DFT results

1. amorphous WO3 with 4.1 OH/nm² (model of the native oxide on W), reaction O-H* + Hf(MeCp)2Me(OMe) → O-Hf(MeCp)2Me* + MeOH (Hf(MeCp)2Me(OMe) = methoxo(methyl)bis(methylcyclopentadienyl)hafnium), 1.46 nm² supercell, gas pressure 10 Pa: transition-state theory on rev-vdW-DF2//r2SCAN+rVV10 (remark: this method missed its lab check on sticking probabilities; an upper limit; no saddle was found; one patch of a glass that a learned potential made) lg of the reactive collision probability at the surface at 250 °C 0.0
2. InGaZnO4 in the amorphous state, In atom (bonded to 6 O; 3.25 Å from the defect) at interstitial H (charge -1; as H on metal; nearest metals Zn at 1.6 Å, Zn at 1.8 Å, Ga at 2.6 Å, Zn at 2.7 Å and In at 3.2 Å): r²SCAN (remark: such values missed their lab check, which had only other elements; a learned potential made the glass; usually not the lowest form at this charge) ¹¹⁵In NMR quadrupolar coupling parameter C_Q -198 MHz, EFG asymmetry parameter η 0.18
3. BaPtGe3 (I4mm), at the r2SCAN equilibrium geometry: LAK a-axis ρ₀λ figure of merit in the constant-mean-free-path approximation 16.5 ×10⁻¹⁶ Ω m², ρλ along the c axis at constant λ 21.6 ×10⁻¹⁶ Ω m², ρλ product (constant mean free path, from the direction-averaged conductivity) 17.9 ×10⁻¹⁶ Ω m²
4. Ir(CH2CHCH2)2* on CH3C-precovered Ir(111), 3.7 CH3C nm⁻², 1.61 nm² surface supercell: rev-vdW-DF2 (remark: this method missed its lab check on clean surfaces; the clean surface's cell may differ in width) change in adsorption energy relative to the clean surface (positive = weaker binding) 0.76 eV
5. bixbyite In2O3 (Ia-3), interstitial N, charge +1, spin 1, about C1 symmetry, nucleus: O with 4 In at 2.16 to 2.26 Å, 2.78 Å from the atom with the most spin: DD-PBE0 on HSE06 geometries ¹⁷O Fermi contact term -6.65 MHz, axial component of the ¹⁷O hyperfine tensor, (A∥ − A_iso)/2 -2.20 MHz, ¹⁷O quadrupolar coupling constant C_Q 2.10 MHz, net unpaired spin inside the atomic Voronoi polyhedron 0.040 electrons
6. second transition state in the aqueous cleavage of the Si-N bond of Si(NHSiH3)2F-NHSiH3 (a cluster model of silicon nitride) by H2O2 (keeping its O-O bond), 3 further explicit waters, etchant at 1 mol/L, associative path; at this point: H transfer: ωB97M-V/SMD//B3LYP-D4 Wiberg bond index of the Si–N bond to the leaving group 0.75, IAO atomic charge at the Si centre 1.77 e, q_IAO(leaving N) -1.18 e
7. gas-phase dissociative ionization e⁻ + ZrCp(NH2)3 → ZrCp(NH2)2 + NH2⁺ + 2 e⁻: r2SCAN-D4//ωB97X-D3(BJ) (remark: not checked against measurements) thermochemical threshold E_th(0 K) 14.94 eV
8. the aqueous equilibrium [Ga(H2O)6]³⁺ + C2H8N2 ⇌ [Ga(C2H8N2)(H2O)4]³⁺ + 2 H2O, ligand, in any protonation state: ethylenediamine: DLPNO-CCSD(T)/CBS//B3LYP-D4 plus ωB97M-V/SMD solvation with no outer waters (remark: the same calculation in ωB97M-V/SMD missed its lab check; the method's mean absolute error on like measurements is 9.5 log units) log₁₀ K_bind (25 °C) 19.5
9. dissociation of adsorbed CH3N(C)CH2CCH2 into adsorbed CH3N(C)CH2CCH and H on Ni(111): RPBE//rev-vdW-DF2 activation energy (E_a) relative to the adsorbed reactant state 0.24 eV
10. AlN in the wurtzite structure with 25% Mg and 25% Hf cation substitution and with doped and dopant-free cation planes alternating along c, supercell of Al24Mg12Hf12N48, σ_ij = 0 for all components: r2SCAN+rVV10 mean basal-plane Born effective charge of Mg (⊥ c) 1.87 e, mean Born dynamical charge of Mg along [0001] or [001] (c axis) 1.96 e, mean basal-plane Born effective charge of Al (⊥ c) 2.61 e, mean Born dynamical charge of Al along [0001] or [001] (c axis) 2.82 e, mean basal-plane Born effective charge of Hf (⊥ c) 3.61 e, mean Born dynamical charge of Hf along [0001] or [001] (c axis) 3.78 e
11. the first intermediate in the aqueous cleavage of the Si-H bond of Si(OSiH3)3-H (a cluster model of silicon's native oxide) by H2F3⁻, 3 further explicit waters, etchant at 1 mol/L, associative path; at this point: adduct: B3LYP-D4/C-PCM length of the Si–H bond to the leaving group 1.473 Å, Si–F distance to the incoming group 1.780 Å, angle θ between the newly formed bond and the bond to the leaving group (LG) 88 deg
12. 4H-silicon carbide, Sc–H defect pair (Sc_Si–H_i), 4H polytype, charge -2, Cs symmetry, local vibrational mode: the 3rd highest of 3: r²SCAN harmonic frequency 1283 cm-1, harmonic vibrational frequency (96-site supercell, single k-point) 1282 cm-1
13. H out-diffusion at the Rh(110) surface, H areal density 1.6 nm⁻², initial state: most stable site 2.15–4.3 Å deep, final state: most stable subsurface site ≤ 2.15 Å deep, no tunneling: r2SCAN+rVV10 + harmonic transition-state theory on rescaled rev-vdW-DF2 geometries and vibrations log₁₀ k (T = 200 °C, k in s⁻¹) 8.1, log₁₀ k (T = 300 °C, k in s⁻¹) 9.0, log₁₀ k (T = 400 °C, k in s⁻¹) 9.5
14. β-Si3N4(0001) covered with NH2 (6.0 nm⁻²) and NH (6.0 nm⁻²), band of the N-H stretch of weakly hydrogen-bonded NH bonded to two Si (one mode per cell) at the reacting site before the step N-MoF5* + N2H4 → N-MoF4(NHNH2)* + HF (earlier: MoF6 binds at N-H and loses F as HF; one surface proton had also moved), 1.5 nm² supercell: GGA-PBEsol (remark: not checked against measurements; rough, from few k-points) sum of the two in-plane components of the infrared intensity per cell 490 km/mol
15. In-Ga-Zn oxide (amorphous, 2:3:1 metal atomic ratio), Zn atom (neighbours O at 1.95, 2.00, 2.01 and 2.03 Å; nearest metal Zn at 2.71 Å; 4.12 Å from the defect) at an O vacancy (charge +1; the missing O was bonded to 1 In and 2 Ga; nearest metals Ga at 1.8 Å, In at 2.1 Å, Ga at 2.6 Å, Ga at 3.4 Å and Ga at 3.7 Å): r²SCAN (remark: not checked against measurements; a learned potential made the glass; the isotropic part lacks core polarization; this form is never the stable one in HSE06) isotropic part of the ⁶⁷Zn hyperfine interaction 13.1 MHz, principal ⁶⁷Zn hyperfine coupling constant of smallest magnitude 12.8 MHz, ⁶⁷Zn hyperfine coupling A_yy (intermediate-magnitude principal value) 12.8 MHz, ⁶⁷Zn hyperfine principal value (largest in magnitude) 13.7 MHz
16. reaction between surface-bound TaCl2 and one hydrogen adatom to give TaCl and HCl, both adsorbed, on the N-terminated (10-11) face of epsilon-phase TaN: optB88-vdW//rev-vdW-DF2 (remark: the same calculation in rev-vdW-DF2 missed its lab check; freeing the products takes more than this barrier; probably too high; only an estimate, as no saddle converged; a reactant or product has no intact minimum) transition-state energy relative to the separately adsorbed reactants 2.96 eV